First-principles data

tetragonal (P42/nmc) Hf0.5Zr0.5O2 doped with 12.5 at.% Ti (cation basis), clamped to the polar phase's (001) plane at +2% biaxial strain, in its own lowest orientation, one quasi-random Hf14Zr14Ti4O64 cell by r2SCAN+rVV10 (remark: the tetragonal cell is distorted, and is tetragonal only on average) => mean Born effective charge of Ti 5.20 e, mean Born effective charge of Hf 5.29 e, mean Born effective charge of Zr 5.37 e, mean Born effective charge of O -2.66 e
m-phase ZrO2 (P21/c) with a titanium content of 12.5% of all cations, stress-free, one quasi-random Zr28Ti4O64 cell by r2SCAN+rVV10 => mean Born effective charge of Ti 5.20 e, mean Born effective charge of Zr 5.35 e, mean Born effective charge of O -2.66 e
m-phase Hf0.5Zr0.5O2 (P21/c) with a titanium content of 6.25% of all cations, clamped to the polar phase's (001) plane at -1% biaxial strain, in its own lowest orientation, one quasi-random Hf15Zr15Ti2O64 cell by r2SCAN+rVV10 => mean Born effective charge of Ti 5.15 e, mean Born effective charge of Hf 5.21 e, mean Born effective charge of Zr 5.29 e, mean Born effective charge of O -2.62 e
m-phase Hf0.5Zr0.5O2 (P21/c) with a titanium content of 37.5% of all cations, stress-free, one quasi-random Ti12Hf10Zr10O64 cell by r2SCAN+rVV10 => mean Born effective charge of Ti 5.19 e, mean Born effective charge of Hf 5.32 e, mean Born effective charge of Zr 5.42 e, mean Born effective charge of O -2.65 e